W2MoC3 (space group P-6m2), -1% uniaxial strain along [11-20] | PBE | density of states within about 0.2 eV of the Fermi energy 0.172 states/eV per atom | E_strained − E_unstrained 2.151 meV per atom | uniaxial stress (tension positive) -6.217 GPa
trigonal PtTeSe (space group P3m1) | LDA | density of states within about 0.2 eV of the Fermi energy 0.350 states/eV per atom | average Fermi velocity 5.490 10⁵ m/s